Computed values

1. tetragonal P4mm PbTiO3(001) slab between two Ir-terminated IrAl(001) contacts held at the same potential, 17 cation layers, TiO2-terminated, CsCl-type IrAl strained to match the film, abrupt interfaces, single domain: r2SCAN+rVV10 (remark: the same calculation in HSE06 missed its lab check; the electrode is strained by up to 8.3%; carriers spilled into the film in r2SCAN+rVV10, so barriers and fields reflect a pinned band edge, not the interface) electron barrier height for polarization directed away from the interface 0.67 eV, Schottky barrier for electrons Φ_Bn (P toward the contact) -0.26 eV, Φ_p (P pointing away from the interface) 1.33 eV, Schottky barrier for holes Φ_Bp (P toward the contact) 2.27 eV
2. N vacancy near the heterointerface of Al0.25Ga0.75N grown pseudomorphically on GaN(0001), GaN (000-1) N-face against Al0.25Ga0.75N, interface 2, 6.2 Å into GaN, site bonded to 4 Ga: r²SCAN (remark: one site in one model; the same calculation in HSE06 missed its lab check) effective electron correlation energy, U_eff, of the defect in charge state +2 -0.03 eV, effective electron correlation energy, U_eff, of the defect in charge state +1 2.55 eV, effective electron correlation energy, U_eff, of the defect in charge state 0 0.15 eV